α-cristobalite SiO2(101) with 4.9 OCH3 per nm², HfCl4 adsorbed, 1.63 nm² cell
functional: r²SCAN+rVV10
Δμ per cell on adsorption (positive for positive end outward): -0.71 e Å
vibrational zero-point term in the adsorption energy: 0.02 eV
adsorption entropy from harmonic vibrational frequencies at 250 °C and 1 bar: -176 J/(mol K)

aminated monoclinic HfO2(001), with 3.8 bridging NH2 and 3.8 bridging OH per nm², MoCl5 adsorbed, 1.06 nm² cell
functional: r²SCAN+rVV10
remark: the adsorbed molecule has a nearly broken bond; the slab has a lower form
Δμ per cell on adsorption (positive for positive end outward): -0.86 e Å
vibrational zero-point term in the adsorption energy: 0.05 eV
adsorption entropy from harmonic vibrational frequencies at 250 °C and 1 bar: -205 J/(mol K)

W(110) surface covered by half a monolayer of oxygen on triply coordinated sites in a (2×1) pattern, bis(cyclopentadienyl)ruthenium adsorbed, 1.13 nm² cell
functional: r²SCAN+rVV10
Δμ per cell on adsorption (positive for positive end outward): 0.42 e Å
ΔΦ<sub>ads</sub>: -0.68 eV
vibrational zero-point term in the adsorption energy: 0.02 eV
adsorption entropy from harmonic vibrational frequencies at 250 °C and 1 bar: -155 J/(mol K)